{"compound": "GaN (gallium mononitride)", "system": "substitutional Mn on the Ga site, charge q = 0, 2S = 4, direction-averaged", "method": "PBEsol (partly with r2SCAN force constants) + T-matrix and Boltzmann transport", "remark": "the same calculation in r2SCAN missed its lab check; leaves out scattering by the defect's spin or reorientation; from a small supercell, whose images affect the defect strongly; sensitive to a small gap between the defect's levels", "defect concentration nd that lowers κL by 10% at 300 K [cm^-3]": 1.3e+19, "defect concentration nd that lowers κL by 50% at 300 K [cm^-3]": 1.6e+20}
{"compound": "AlAu₂Zr₃", "space_group": "Fd-3m", "system": "r2SCAN-optimized geometry", "method": "LAK", "ρλ at constant λ [×10⁻¹⁶ Ω m²]": 30.2}
{"compound": "H-transfer step from adsorbed CH₂C(O)CHC(CH)O to the Mo(321) surface, CH₂C(O)CHC(CH)O* → CH₂C(O)CHC(C)O* + H*", "method": "harmonic transition-state theory on optB88-vdW//rev-vdW-DF2", "remark": "the same calculation in rev-vdW-DF2 missed its lab check on barriers", "decadic logarithm of the forward rate coefficient in s⁻¹ at 200 °C": 10.5, "decadic logarithm of the forward rate coefficient in s⁻¹ at 300 °C": 11.0, "decadic logarithm of the forward rate coefficient in s⁻¹ at 400 °C": 11.4, "log10 of the reverse rate constant in s⁻¹ at 300 °C, per site at unit coverages": 4.6}
{"compound": "c-boron nitride", "system": "substitutional Cu on the B site, ground-state configuration in each charge state", "method": "DD-r2SCAN", "remark": "not checked against measurements", "defect relaxation volume for q = 0 [Å3]": 8.7, "(dE_f/dε_∥)_min over orientations, (001) biaxial strain, tension positive, q = 0 [meV/%]": -396, "upper bound over defect orientations of the formation energy change per unit tensile biaxial strain in the (001) plane, defect charge 0 [meV/%]": -324, "rate of change of the formation energy with uniaxial-stress tensile strain along [110], q = 0, lowest value over orientations [meV/%]": -260, "rate of change of the formation energy with uniaxial-stress tensile strain along [110], q = 0, highest value over orientations [meV/%]": -140}
{"compound": "Co_2 cluster on a 1T-PtSe₂ monolayer", "system": "no reaction with the surface", "method": "HSE06+D3(BJ)//r2SCAN+rVV10", "remark": "the same calculation in r2SCAN+rVV10 missed its lab check; rests on an intact structure that is metastable against reacting with the surface", "energy of the heaped or upright form less the flat-lying form [eV]": 0.60}
{"compound": "Cu self-diffusion along the coincidence interface of Cu(111) with O-terminated α-quartz SiO2(0001)", "system": "matched at 4:1 surface cells, rotated by 0°, SiO2 strained by 2.8% and 2.8%", "method": "DFT (r2SCAN)", "remark": "this method missed its lab check; an idealized interface; may depend on the cell's width", "energy barrier for migration of copper self-interstitials parallel to [-101] [eV]": 0.43, "energy barrier for migration of copper self-interstitials parallel to [1-21] [eV]": 0.43}
{"compound": "Ru at the Σ9 (111)/(-1-15)[1-10] asymmetric tilt grain boundary in fcc Cu", "system": "substituting on the most compressed Cu site, one solute atom per 1.00 nm²", "method": "DFT (r2SCAN)", "remark": "this method missed its lab check", "segregation energy relative to a substitutional site in bulk Cu (negative = favorable segregation) [eV]": 0.28}
{"compound": "CH₃NH₂* dissociation into CH₃* and NH₂* on Rh(111)", "method": "harmonic transition-state theory on r2SCAN+rVV10//rev-vdW-DF2", "remark": "the same calculation in rev-vdW-DF2 missed its lab check on barriers; the slab's lower magnetic state isn't used", "decadic logarithm of the forward rate coefficient in s⁻¹ at 200 °C": -8.1, "decadic logarithm of the forward rate coefficient in s⁻¹ at 300 °C": -4.4, "decadic logarithm of the forward rate coefficient in s⁻¹ at 400 °C": -1.7, "log10 of the reverse rate constant in s⁻¹ at 300 °C, per site at unit coverages": -5.4, "log10 of the reactive uptake coefficient per gas-surface collision at T = 300 °C": -8.4}
{"compound": "Heusler Pd₂SnY", "system": "r2SCAN-optimized geometry", "method": "r2SCAN + SOC + Boltzmann transport with a constant mean free path", "remark": "the same calculation in r2SCAN missed its lab check; the lattice has imaginary phonons at 295 K in one or more functionals", "ordinary Hall coefficient for ωcτ ≪ 1 at 295 K (RH < 0 for electrons) [×10⁻¹⁰ m³/C]": 3.60}
{"compound": "gas-phase dissociation CF2=CH → CF2 + CH", "system": "parent molecule: 2,2-difluorovinyl radical", "method": "B2GP-PLYP-D3(BJ)//ωB97X-D3(BJ)", "remark": "not checked against measurements", "bond dissociation energy (BDE) at 0 K [eV]": 4.94}
{"compound": "AlAs (aluminium arsenide)", "system": "substitutional Se on the As site", "method": "r2SCAN with HSE06 band edges + a hydrogenic model with r2SCAN's band mass", "remark": "this method missed its lab check", "charge-state transition level (+/0) referenced to the VBM [eV]": 2.05, "charge-state transition level (+/0) under the CBM [eV]": 0.04}
{"compound": "TiAl₃ (titanium trialuminide)", "space_group": "I4/mmm", "system": "V_Al–H complex, lowest-energy Al site", "method": "r2SCAN+rVV10 on rescaled r2SCAN geometries", "remark": "not checked against measurements", "log₁₀ cv for 50% H trapping at 100 °C (cv in vacancies per host atom)": -8.8, "log₁₀ cv for 50% H trapping at 400 °C (cv in vacancies per host atom)": -5.5, "log₁₀ cv for 50% H trapping at 800 °C (cv in vacancies per host atom)": -3.9}
{"compound": "elementary step MoCl₂* → MoCl* + Cl* on Si-terminated MoSi₂(10-11) (hexagonal phase)", "method": "harmonic transition-state theory on rev-vdW-DF2", "remark": "this method missed its lab check on barriers; a bond is so stretched that an adsorbate may be little more than its pieces; the barrier may be too low, as DFT didn't follow the whole path; the barrier may be far too high, as the path may not begin at the reactant's lowest pose; the path may not begin at the reactant's pose", "decadic logarithm of the forward rate coefficient in s⁻¹ at 200 °C": 8.0, "decadic logarithm of the forward rate coefficient in s⁻¹ at 300 °C": 8.8, "decadic logarithm of the forward rate coefficient in s⁻¹ at 400 °C": 9.3}
{"compound": "H-adatom-decorated Ti_Mo in isolated 1L 2H-MoTe₂", "method": "dielectric-dependent range-separated hybrid r2SCAN", "q at EF = E_VBM + Eg/2 [e]": -1, "q_max (stable charge states) [e]": 1, "lowest accessible stable charge state q [e]": -1}
{"compound": "W(110) (clean surface)", "system": "C atom (in C2H6Al; bonded to 3 H and Al) of the adsorbed product of the step AlMe3 → AlMe2* + Me*, adsorbed at a surface density of 0.88 × 10¹⁴ per cm²", "method": "RPBE ΔSCF on r2SCAN+rVV10 geometries", "remark": "its lab check passed, but had no case like this; the product may have lower forms", "C 1s core-level binding energy relative to EF (calibrated against one experimental peak) [eV]": 283.36}
{"compound": "VSi₂ (vanadium disilicide)", "space_group": "P6₂22", "system": "substitutional P on the Si site", "method": "r2SCAN + defect scattering theory", "remark": "not checked against measurements; only the initial slope, as a whole at.% may add far less", "average residual resistivity per at.% over crystal directions, dilute limit [μΩ cm per at.%]": 6.81, "residual resistivity increase per at.% of defects along [100], dilute limit [μΩ cm per at.%]": 8.30, "specific residual resistivity along the c axis (dilute limit) [μΩ cm per at.%]": 3.84}
{"compound": "H-transfer step from adsorbed CH₂CH₂CCCHCHC to the Ir(211) surface, CH₂CH₂CCCHCHC* → CHCH₂CCCHCHC* + H*", "method": "RPBE//rev-vdW-DF2", "remark": "not checked against measurements", "energy of reaction with all species adsorbed separately [eV]": -0.32}
{"compound": "amorphous phase of In-Ga-Zn-O with 1:3:6 cation stoichiometry", "system": "O atom (neighbours Ga at 1.86 Å (which has 4 O), Ga at 1.86 Å (4 O), Zn at 2.06 Å (4 O); 2.3 Å from the defect) at an O vacancy (charge +2; the missing O was bonded to 1 In, 1 Ga and 1 Zn; nearest metals Ga at 2.3 Å, Zn at 2.4 Å, In at 2.5 Å, Ga at 2.7 Å and Zn at 3.2 Å), spectral broadening 1 eV, measured ZnO peak used as the energy calibration standard", "method": "r2SCAN with half a core hole", "remark": "such values missed their lab check; a learned potential made the glass", "X-ray absorption onset E_onset at the O K edge (0.25 Mb criterion) [eV]": 531.93, "normalized first moment of the O K-edge XAS spectrum over 528–548 eV [eV]": 539.12, "photon energy of the 1st of 5 absorption maxima at the oxygen K edge [eV]": 534.8, "O K-edge absorption peak energy (2nd of 5 peaks) [eV]": 536.5, "O K-edge XANES peak position (peak 3 of 5) [eV]": 538.9, "O K-edge XAS peak position (4th of 5 peaks) [eV]": 541.7}
{"compound": "α-cristobalite SiO₂(101) at a hydroxyl coverage of 4.9 nm⁻² (one OH per silanol Si)", "system": "reaction O-SiH2(NEt2)* + OH → O-SiH(NEt2)* + H2O (hydrogen abstraction by a radical; following O-H* + SiH2(NEt2)2 → O-SiH2(NEt2)* + HNEt2; the grafted Si is bonded to one O of the surface), 1.63 nm² supercell", "method": "HSE06-D3(BJ)//r2SCAN+rVV10", "remark": "not checked against measurements; no saddle was found", "overall Ea (max. rise from any state to a later state, incl. desorption) [eV]": 0.58}
{"compound": "the reaction Ni(CH3N(CH3)CHCH(CH3)O)(dmap)* → Ni(dmap)* + CH3N(CH3)CHCH(CH3)O* on Ni/Si-terminated NiSi(111)", "system": "dmap: 1-dimethylamino-2-propoxide", "method": "harmonic transition-state theory on optB88-vdW//rev-vdW-DF2", "remark": "the same calculation in rev-vdW-DF2 missed its lab check on barriers; the saddle has no imaginary mode on a rigid slab; the barrier may be too low, as DFT didn't follow the whole path", "decadic logarithm of the forward rate coefficient in s⁻¹ at 200 °C": 10.7, "decadic logarithm of the forward rate coefficient in s⁻¹ at 300 °C": 11.1, "decadic logarithm of the forward rate coefficient in s⁻¹ at 400 °C": 11.4, "log10 of the reverse rate constant in s⁻¹ at 300 °C, per site at unit coverages": -2.1}
{"compound": "elementary step CH₃N(CH₃)CCH* → N(CH₃)₂* + CHC* on NiAl(110) with mixed Al/Ni termination", "method": "harmonic transition-state theory on rev-vdW-DF2", "remark": "this method missed its lab check on barriers", "decadic logarithm of the forward rate coefficient in s⁻¹ at 200 °C": 5.8, "decadic logarithm of the forward rate coefficient in s⁻¹ at 300 °C": 7.1, "decadic logarithm of the forward rate coefficient in s⁻¹ at 400 °C": 8.0, "log10 of the reverse rate constant in s⁻¹ at 300 °C, per site at unit coverages": 9.6, "log10 of the reactive uptake coefficient per gas-surface collision at T = 300 °C": 0.0}
{"compound": "the gas-phase reaction SnH3(SiH3) → SnH2(SiH3) + H", "method": "PBE0-D3(BJ)", "bond dissociation enthalpy (BDE) at 298 K [kJ/mol]": 298.3, "ΔS of reaction at T = 298 K and p = 1 bar [J/(mol K)]": 126}
{"compound": "amorphous phase of In-Ga-Zn-O with 1:1:4 cation stoichiometry", "system": "O atom (bonded to 1 Ga and 3 Zn at 1.90 to 2.08 Å), pristine structure from quench run 4", "method": "LAK on r2SCAN geometries", "remark": "such values missed their lab check; a learned potential made the glass", "oxygen-17 quadrupolar coupling C_Q [MHz]": -3.48}
{"compound": "L12 PbPd₃", "system": "r2SCAN-optimized geometry", "method": "r2SCAN + Boltzmann transport with a constant mean free path", "remark": "this method missed its lab check", "ordinary Hall coefficient for ωcτ ≪ 1 at 295 K (RH < 0 for electrons) [×10⁻¹⁰ m³/C]": 61.1}
{"compound": "1T'-tantalum(IV) telluride", "system": "crystal structure from r²SCAN, cell edges b, c, a in order of increasing length", "method": "hybrid DFT (HSE06)", "remark": "without dispersion, so weakly bound layers or chains may lie too far apart", "mean Fermi velocity vF [×10⁵ m/s]": 4.59}
{"compound": "CCCHCHC(C)CC* dissociation into CHCHCC* and CCCC* on Ru(10-15)", "method": "RPBE//rev-vdW-DF2", "ETS − EIS, with the adsorbed reactant as initial state [eV]": 1.50}
{"compound": "wurtzite AlN with Sc on 16.7% of the cation sites", "system": "(0001) film at -1% biaxial strain, one quasi-random Al40Sc8N48 cell", "method": "DFT-PBEsol", "remark": "the same calculation in r2SCAN+rVV10 missed its lab check", "piezoelectric coupling coefficient kt^2 [%]": 10.0}
{"compound": "isolated neutral P–Ni atom pair", "system": "lowest-energy electronic solution found, head-on encounter, energy as ECM", "method": "scalar-relativistic ωB97M-V", "remark": "not checked against measurements", "r_min at 1000 eV [Å]": 0.4658, "r_min at 3000 eV [Å]": 0.3117}
{"compound": "amorphous In2O3", "system": "O atom (bonded to 4 In; 3.15 Å from the defect) at an O vacancy holding two H (charge 0; as two H on metals; the missing O was bonded to 4 In; nearest metals In at 2.0 Å, In at 2.1 Å, In at 2.9 Å, In at 3.2 Å and In at 3.6 Å)", "method": "DFT (r2SCAN)", "remark": "such values missed their lab check; a learned potential made the glass; the structure isn't a minimum in HSE06", "oxygen-17 quadrupolar coupling C_Q [MHz]": -1.45, "ηQ": 0.29}
{"compound": "Ru atom dissolved interstitially in amorphous La₂Si₂O₇", "system": "total charge +2, sample mean over the set of cells", "method": "DD-PBE0 on r2SCAN geometries", "remark": "not checked against measurements; a learned potential made the glass", "barrier for 10 Å migration out of its deepest site [eV]": 2.92}
{"compound": "clean NiO(100) slab", "system": "reaction Ni* + 2 HCOOH(g) → Ni vacancy holding 2 H + Ni(HCOO)2(g) at a top Ni atom (originally bonded to 5 O), 1.38 nm² surface cell", "method": "ωB97M-V//r2SCAN+rVV10", "remark": "r2SCAN+rVV10 missed its lab check on which materials etch; another spin state is close in energy", "overall reaction energy per atom removed [eV]": 1.16}
{"compound": "amorphous Si₂N₂O (1.7 NH₂/nm², 3.4 OH/nm², 3.4 NH/nm²)", "system": "GeCl4 adsorbed, 1.18 nm² supercell", "method": "ωB97M-V//r2SCAN+rVV10", "remark": "not checked against measurements; includes a surface proton's move; one patch of a glass that a learned potential made; the slab has a lower form", "adsorption energy for molecular (undissociated) adsorption, negative if favourable [eV]": -0.68}